DFT results

When Au4Zn8Ga in Pmm2 is calculated with r2SCAN, the unscreened free-electron (Drude) plasma energy is 6.32 eV, the minimum Drude plasma frequency over polarization directions is 5.43 eV, the lowest plasmon frequency is 10.79 eV, the Q_LSP (−ε′/ε″) at 633 nm is 0.82, the solar-weighted absorptance of an optically thick sample is 24 % and the T_lum (film thickness 10 nm) is 22 %.